DFT results

An As_N center in w-indium nitride was studied in DD-RSH-CAM (remark: this method missed its lab check), where its lower end of the stable charge-state range equals 0.00 e. An O atom (in C5CrO5; bonded to C; one of 5 alike) of reacted Cr(CO)6 (split into C5CrO5 (on Cu) and CO (on Cu)) on clean (111) surface of copper (areal coverage of 1.14 per square nanometer) was studied in r2SCAN ΔSCF on r2SCAN+rVV10 geometries (remark: its lab check passed, but had no case like this; other products may be lower), where its binding energy Eb of the oxygen 1s level with respect to the Fermi energy after calibration to one experimental line equals 532.19 eV. Within r2SCAN+rVV10, Sn_6/Gr (most stable structure located, not reacted with the substrate) (remark: this method missed its lab check) is found to have a cluster binding energy per atom vs. separated adatoms on the surface (positive = bound) of 2.31 eV, a dissociation energy for loss of one atom as an isolated adatom of 3.23 eV, a cluster binding energy per atom with respect to atoms in vacuum (> 0 if bound) of 2.77 eV, a dissociation energy into adsorbed 4-atom and 2-atom clusters of 3.87 eV and a dissociation energy into adsorbed 3-atom and 3-atom clusters of 4.40 eV. Within PBEsol on HSE06 geometries, Ti_Si–V_Si in 4H-silicon carbide (P63mc, no. 186) (4H polytype, charge -2, spin 1, on the hexagonal site of Si and the quasi-cubic site of Si, about Cs symmetry, nucleus: Si with 4 C at 1.84 to 1.90 Å, 3.7 Å from the atom with the most spin, mean of 2 alike) (remark: the isotropic part lacks core polarization) is found to have a ²⁹Si Fermi contact term of 8.38 MHz and an axial spin-dipolar term b of the ²⁹Si A-tensor (A∥ = a_iso + 2b) of -0.42 MHz. A Cu_i center in zinc-blende boron phosphide was studied in r2SCAN with HSE06 band edges (remark: a lower state may be missing), where its most positive stable charge state equals 1 e and its lower end of the stable charge-state range equals 0.00 e. Within r2SCAN meta-GGA, an interstitial Sb impurity in carbon-doped silicon oxide (SiCOH) with 2 CH3 per 3 Si (Fermi level in the centre of the gap) (remark: not checked against measurements; the glass is a bond-switching model) is found to have an equilibrium charge state of 0.00 e. Within ωB97X-D3(BJ), gaseous C2H5⁺ (singlet, cation of: ethyl radical) is found to have a d(C–C) of 1.379 Å, a shortest C–H bond of 1.088 Å and a longest C–H bond length of 1.315 Å. the gas-phase ion-pair formation e⁻ + Rh(NO) → Rh⁺ + NO⁻ + e⁻ was studied in CCSD(T)//ωB97X-D3(BJ) (remark: not checked against measurements; some of this molecule's thresholds have a large triples correction; an atom's spin-orbit lowering may be too small), where its thermochemical threshold at 0 K equals 10.22 eV. gaseous Mo(C4H6)(CO)⁻ (doublet, anion of: (butadiene)(carbonyl)molybdenum) was studied in ωB97X-D3(BJ) (remark: a ground state's spin is unsure), where its Hirshfeld charge of the molybdenum atom equals 0.01 e, its Hirshfeld charge on the butadiene ligand equals -0.59 e, its q_Hirshfeld(CO) equals -0.42 e, its Hirshfeld Nα − Nβ for the Mo atom equals 0.89, its Hirshfeld spin population on the butadiene ligand equals 0.07 and its Hirshfeld spin population of the CO ligand equals 0.04. Within r2SCAN on r2SCAN+rVV10 geometries, the reaction Zr-O + H2 → Zr-H + H-O of one molecule with one Zr-O bond in ZrO2 (amorphous) (bond selected as typical, Zr–O distance 2.13 Å, first shell of 6 O for the attacked Zr and 3 Zr for the leaving O, Zr–O–Zr angles involving the bond 110°, 143°) (remark: not checked against measurements; a learned potential made the glass; other bonds change too; the search is unsure in glasses with a metal) is found to have an energy of the pre-reaction complex relative to the gas-phase molecule and the bare glass of 1.61 eV. Within scalar-relativistic MP2, an isolated pair of neutral Na and Zn atoms (lowest electronic state found, head-on collision, by centre-of-mass energy) (remark: not checked against measurements) is found to have an internuclear separation at closest approach for E = 1000 eV of 0.4328 Å and an internuclear separation at closest approach for E = 3000 eV of 0.2852 Å. CH3C(C)CH adsorbed on Ru(0001) precovered with 9.8 O per nm² (1.02 nm² cell) was studied in rev-vdW-DF2, where its net charge of the adsorbed species by Bader analysis equals -0.45 e, its work function change upon adsorption, ΔΦ equals -0.78 eV and its wavenumber of the stiffest harmonic adsorbate mode equals 3047 cm⁻¹. A vacancy of In in InGaZnO4 (P2/m) (Ga and Zn ordered in rows, charge 0, spin 1/2, on the In site with 6 O at a mean 2.19 Å, about C1 symmetry, nucleus: Zn with 5 O at 1.92 to 2.22 Å, 2.99 Å from the atom with the most spin) was studied in PBEsol on HSE06 geometries (remark: the state is in doubt; the isotropic part lacks core polarization), where its isotropic part of the zinc-67 hyperfine coupling equals -5.51 MHz and its ⁶⁷Zn dipolar hyperfine coupling T (A∥ = a_iso + 2T) equals 0.73 MHz. Within transition-state theory on r2SCAN+rVV10, the reaction [C6H5N]H* + Ru(EtCp)(dmpd) → [C6H5N]Ru(EtCp)* + Hdmpd (Ru(EtCp)(dmpd) = (2,4-dimethylpentadienyl)(ethylcyclopentadienyl)ruthenium) at a full inhibitor layer of aniline (bound by aniline → C6H6N* + ½ H2; 4.5 per nm²) on clean TiN(100) surface (lateral cell area 1.78 nm², under 10 Pa of gas) (remark: not checked against measurements; from a constrained structure, not a true saddle; its electronic state is in doubt; with estimated vibrations) is found to have a log10(A / s⁻¹) for the reaction from the adsorbed state at 250 °C of 13.6 and a log10[k(250 °C)/s⁻¹] for the adsorbed precursor state reacting of -54.5. Within r2SCAN meta-GGA, an In atom (bonded to 5 O; 3.75 Å from the defect) at interstitial H (charge +1; as a hydroxyl; nearest metals Zn at 2.4 Å, In at 2.5 Å, Zn at 2.5 Å, In at 2.6 Å and In at 2.6 Å) in amorphous InGaZnO_x (In/Ga/Zn molar ratio 4/2/3) (remark: not checked against measurements; a learned potential made the glass; without the cell's charged background, about 0.2 eV higher per unit of positive charge; with the core hole its sign may differ) is found to have an initial-state In 1s core-level shift (CLS) from the mean In binding energy in the defect-free film of 0.34 eV and an initial-state ΔBE(In 1s) vs. the same atom without the defect of 0.25 eV. An O atom (in C2F3O2; bonded to C) of reacted CF3COOH (split into C2F3O2 (on Mo) and H (on Mo)) on Mo(110) surface with a 1/2 ML (2×1) oxygen overlayer in threefold sites (areal coverage of 0.89 per square nanometer) was studied in r2SCAN on r2SCAN+rVV10 geometries (remark: other products may be lower), where its initial-state Bader charge of O (no core hole) equals -1.13 e, its net Bader charge of the core-ionized oxygen atom, core-hole charge included equals -0.71 e and its extra electrons in the adsorbate's Bader volumes with the core hole relative to the ground state (overestimate of charge transfer) equals 0.70. A surface O atom (bonded to Si, and to Mo of the adsorbate; 0.4 Å below the adsorbate-free surface's top heavy atom) beside the adsorbed product of the step O-H* + Mo(NtBu)2(NMe2)2 → O-Mo(NtBu)2(NMe2)* + HNMe2 on (101) surface of α-cristobalite SiO2 with a single-silanol density of 4.9 nm⁻² (areal coverage of 0.61 per square nanometer) was studied in r2SCAN+rVV10 (remark: the product may have lower forms), where its bond length d(O-Si) equals 1.60 Å and its oxygen–molybdenum bond distance to the adsorbate equals 1.92 Å. Within transition-state theory with Eckart tunneling on PW6B95-D3(BJ)//ωB97X-D3(BJ), the metathesis reaction MoF6 + Al(C2H5)3 → Mo(C2H5)F5 + Al(C2H5)2F in the gas phase (remark: not checked against measurements) is found to have a log10 rate constant (cm3 molecule-1 s-1, 100 °C, high-P limit) of -13.6, a log10 rate constant (cm3 molecule-1 s-1, 200 °C, high-P limit) of -13.9, a log10 rate constant (cm3 molecule-1 s-1, 300 °C, high-P limit) of -14.1 and a log10 rate constant (cm3 molecule-1 s-1, 400 °C, high-P limit) of -14.2. N2H4(ads) on Ir(211) was studied in detailed balance with unit sticking on optB88-vdW//rev-vdW-DF2 (remark: the same calculation in rev-vdW-DF2 missed its lab check on binding energies), where its log10 of the thermal desorption rate constant k_des in s⁻¹ at 200 °C equals -3.5, its log10 of the thermal desorption rate constant k_des in s⁻¹ at 300 °C equals 0.1 and its log10 of the thermal desorption rate constant k_des in s⁻¹ at 400 °C equals 2.5. Within r2SCAN-D4//PBE0-D3(BJ), the gas-phase reaction AuCl(NMe3) → AuCl + NMe3 (remark: this method missed its lab check) is found to have a bond dissociation enthalpy (BDE) at 298 K of 213.9 kJ mol⁻¹. The etch step (*N)2SiF2 + HF(g) + NH3(g) → (*N)SiF3 + *NH + NH3(g) (HF breaking the Si-N back bond, with NH3 as the proton's relay; once the site has reacted with 1 HF; the site also has a dative bond to *NH2) on β-Si3N4(0001) with a mixed termination of 6.0 OH nm⁻² and 6.0 NH nm⁻² (simulation box with 1.50 nm² in-plane area) was studied in r2SCAN+rVV10 (remark: the surface is metastable, as it has a lower form), where its final-state length of the newly formed Si–F bond equals 1.68 Å and its final-state length of the newly formed N–H bond equals 1.01 Å. Within HSE06 on r2SCAN geometries, an O atom (of a hydroxyl; neighbours In at 2.29 Å (which has 6 O), In at 2.34 Å (6 O), In at 2.43 Å (6 O); H at 0.974 Å; 0.97 Å from the defect) at interstitial H (charge +1; as a hydroxyl; nearest metals In at 2.6 Å, In at 2.7 Å, In at 2.7 Å, Ga at 2.9 Å and In at 3.0 Å) in amorphous InGaZnO_x (In/Ga/Zn molar ratio 10/1/1) (remark: such values missed their lab check; a learned potential made the glass) is found to have a C_Q (e²qQ/h) of ¹⁷O of -6.14 MHz and a ηQ of 0.79. Na (P63/mmc) (r2SCAN structure) was studied in DFT (PBEsol), where its ballistic conductance per unit area across the (0001) plane equals 0.525 ×10¹⁵ S/m², its ballistic conductance per unit area across the (10-10) plane equals 0.525 ×10¹⁵ S/m², its ballistic conductance per unit area across the (11-20) plane equals 0.525 ×10¹⁵ S/m² and its ballistic conductance per unit area across the (10-11) plane equals 0.525 ×10¹⁵ S/m². the silyl-transfer reaction MoO2Br2 + SiHCl3 → MoO2(SiCl3)Br + HBr in the gas phase was studied in ωB97X-D3(BJ) (remark: a species has a lower, rearranged form), where its r_Mo–Si (new bond in product 1) equals 2.53 Å, its MBO(Mo–Si) for the new bond in the first product equals 0.89 and its Hirshfeld partial charge on the Mo atom of the first product equals 0.74 e.